1. SiO2 on Si0.5Ge0.5(001) strained to Si, Si dangling bond (backed by two Si and one Ge, a model of the Pb1 centre) near the interface, 1.0 Å into the Si0.5Ge0.5 from interface 1, total charge 0, reaction: Si• + HF → Si-F + H: r²SCAN+rVV10 (remark: one path at one site in one model; a route with other bond changes is lower; the released atom ends up bonded, not free; not checked against measurements) forward barrier 1.73 eV, reverse barrier 1.54 eV